Computed values

| compound | case | method | remark | O K-edge absorption onset shift relative to the same atom without the defect [eV] | O K-edge absorption centroid shift relative to the same atom without the defect [eV] |
|---|---|---|---|---|---|
| InGaZnO4 in a low-density amorphous state at 4.75 g/cm³ | O atom (neighbours Ga at 1.80 Å (which has 3 O), Ga at 1.86 Å (4 O), Zn at 2.01 Å (4 O); 2.18 Å from the defect) at an O vacancy (charge +2; the missing O was bonded to 1 In, 1 Ga and 1 Zn; nearest metals Zn at 1.9 Å, In at 2.2 Å, Ga at 2.5 Å, Ga at 3.2 Å and Ga at 3.3 Å) | LAK with a full core hole on r2SCAN geometries | such values missed their lab check; a learned potential made the glass | 0.04 | -0.03 |